Calculated properties

Q: What does a model fitted to full electron-phonon transport (PBEsol, on bands fitted to HSE06's) give for K2AsS3 [C2/m, No. 12]?
A: The maximum n-type power factor (direction-averaged, from a model fitted to full matrix elements) is 1.2 μW/(cm K²).

Task: estimate the r²SCAN result for Cd3BeSe4 [P-43m, No. 215].
Answer: E_f -0.77 eV/atom

Q: What does r²SCAN give for Ag2ZnSiTe3S [Cm, No. 8]?
A: The κph,a (300 K, r2SCAN BTE) is 0.97 W m-1 K-1, the b-axis κl at room temperature obtained by solving the BTE with the r²SCAN functional is 0.85 W m-1 K-1, the lattice thermal conductivity along the c axis at room temperature (BTE, r2SCAN) is 0.77 W m-1 K-1, the r2SCAN BTE mean free path Λ50 at 50% thermal conductivity accumulation at room temperature is 18.6 nm, the κL (avg., isotopically pure, 300 K, r2SCAN-BTE) is 0.84 W m-1 K-1 and the proportion of heat-carrying phonon scattering due to four-phonon interactions in an r2SCAN BTE calculation at room temperature is 23.5 %.

Q: What does r²SCAN give for Na3Sn2 [R-3m]?
A: The bulk elastic modulus is 23 GPa.

Task: estimate the r2SCAN+U result for NiTeO3 [Pnma, No. 62] (remark: without scattering by spins).
Answer: lattice thermal conductivity along the a axis at room temperature from the Boltzmann transport equation with r2SCAN+U 4.46 W m-1 K-1, lattice thermal conductivity along the b axis at room temperature (BTE, r2SCAN+U) 4.82 W m-1 K-1, κL along c at room temperature (r2SCAN+U, phonon BTE) 4.39 W m-1 K-1, r2SCAN+U Boltzmann-transport lattice thermal conductivity κl along the highest-κ direction at room temperature 4.82 W m-1 K-1 and orientation-averaged κph at room temperature with all elements monoisotopic (Boltzmann transport, r2SCAN with a Hubbard U correction) 4.61 W m-1 K-1

Q: What does derived from AMSET without the carriers' screening of phonons (r2SCAN's bands fitted to HSE06's, with spin-orbit coupling), and from the phonons' Boltzmann equation (r2SCAN+rVV10) give for Li2SiS3 [Cmc21, No. 36]?
A: The maximum p-type thermoelectric figure of merit at 600 K (κL scaled from 300 K) is 0.13.

Task: estimate the r²SCAN result for Na2Ba2In [I4/mmm].
Answer: total magnetic moment per atom 0.00 Bohr magnetons per atom

Task: estimate the derived from AMSET without the carriers' screening of phonons (r2SCAN's bands fitted to HSE06's, with spin-orbit coupling), and from the phonons' Boltzmann equation (r2SCAN+rVV10) result for MgZnS2 [P-4m2].
Answer: maximum p-type thermoelectric figure of merit at 600 K (κL scaled from 300 K) 0.088

Task: estimate the Meep, on PBEsol result for La7Ni3 [P63mc, No. 186] (gap: HSE06, wavelength: 365, period: 100, width: 30, height: 150).
Answer: polarization extinction ratio (PER) of the wire grid at 365 nm 27.4 dB and wire-grid polarizer transmittance at 365 nm 69 %

Task: estimate the HSE result for Na3AgS2 [R-3c, No. 167].
Answer: computed direct band gap 3.72 eV, crystallographic density Dx 2.84 g/cm^3 and energy relative to the most stable decomposition products 38 meV atom⁻¹

Q: What does r²SCAN give for AgSn2Sb3 [P-3m1, No. 164]?
A: The Ep,mid/Ep,max of the three principal plasma energies is 0.91, the solar absorptance αs (flat surface) is 18 %, the light transmittance τv of a layer of thickness 200 nm under daylight illumination is 0.00 %, the plasmonic figure of merit −ε′/ε″ at 555 nm is 1.52, the power reflection coefficient at 555 nm is 82 % and the variation of reflectance R with polarisation at 555 nm is 3 points.

Q: What does HSE give for LiZn2AlSe4 [I-42m, No. 121]?
A: The computed direct band gap is 3.06 eV, the crystallographic density Dx is 4.33 g/cm^3 and the energy relative to the most stable decomposition products is 5 meV atom⁻¹.

Q: What does Meep, on r2SCAN give for HoAgGa [C2/m]?
A: The polarization extinction ratio (PER) of the wire grid at 193 nm is 15.3 dB and the wire-grid polarizer transmittance at 193 nm is 28 %.

Q: What does HSE give for BaMg3GeN4 [Cm, No. 8]?
A: The computed E_gap is 2.72 eV.

Q: What does r²SCAN give for Mn2CrSbO6 [P21/c, No. 14]?
A: The total magnetic moment per atom is 0.00 Bohr magnetons per atom.

Q: What does GGA-PBEsol give for Ho2Re2C3 [C2/m]?
A: The crystallographic density Dx is 12.78 g/cm^3, the energy relative to the most stable decomposition products is -32 meV atom⁻¹ and the D(EF) is 0.35 per eV per atom.

Q: What does r²SCAN give for an YInO3(10-10) slab [P63cm, No. 185]?
A: The surface energy γ is 1.23 J m⁻².

Q: What does r2SCAN+D4 give for SiAs2 [Pnma, No. 62]?
A: The bulk elastic modulus is 29 GPa.

Q: What does r2SCAN+rVV10, with independent particles give for MgAgBi [F-43m, No. 216]?
A: The Im(ñ) of the film at 193 nm is 1.76, the Re(ñ) of the film at 193 nm is 0.70 and the film thickness required to reach an optical density of 3 at 193 nm is 66 nm.

Q: What does r²SCAN give for Ga7Ge2 [P-31m, No. 162]?
A: The total magnetic moment per atom is 0.00 Bohr magnetons per atom.

Task: estimate the r2SCAN+rVV10 result for a LaGaSe2(001) slab [Pm, No. 6] (remark: may be polar).
Answer: surface energy γ 0.78 J m⁻²

Q: What does the RPA on the rivals' mixture (on r2SCAN's orbitals) give for BeB2C2 [Pmmn, No. 59]?
A: The ΔE_RPA relative to the competing phase mixture is -8 meV atom⁻¹.

Q: What does linear response in r2SCAN give for MAX-phase Nb2GeC?
A: The electron-phonon mass enhancement parameter λ is 0.39.

Q: What does HSE give for Mg3SeS2 [P-3m1, No. 164]?
A: The computed direct band gap is 3.88 eV.

Q: What does r²SCAN give for SrSc2O4 [Fd-3m, No. 227]?
A: The bulk elastic modulus is 138 GPa.

Q: What does phonons alone in r2SCAN, at 300 K give for Ba4Ag3In [Pmm2, No. 25]?
A: The r2SCAN electron mean free path at room temperature, including any spin-orbit correction is 4.9 nm and the resistivity due to phonon scattering at room temperature, calculated with the r2SCAN functional and any correction for spin-orbit interaction is 70.61 μΩ-cm.

Task: estimate the r²SCAN result for La2RhAu [P21/m, No. 11].
Answer: volume 26.0 Å³ per atom

Task: estimate the HSE result for Li2TeCl6 [P-31m, No. 162].
Answer: computed direct band gap 3.30 eV

Q: What does r²SCAN give for a ScNiGa2(112) slab [Cmcm, No. 63] (ISPIN = 1)?
A: The work function is 4.28 eV.

Task: estimate the r²SCAN result for scheelite-type PrVO4 (remark: 4f moments left out).
Answer: total magnetic moment per atom 0.00 Bohr magnetons per atom

Q: What does G₀W₀@HSE06 with spin-orbit coupling give for AgPSe [Pnma, No. 62]?
A: The signed inversion gap at the G0W0 level (negative when bands are inverted) is 0.28 eV and the classification margin from one-shot GW is 0.28 eV.

Task: estimate the r2SCAN+rVV10 result for 1T-HfTe2 [P-3m1, No. 164].
Answer: G-modulus 21 GPa and Young's modulus 50 GPa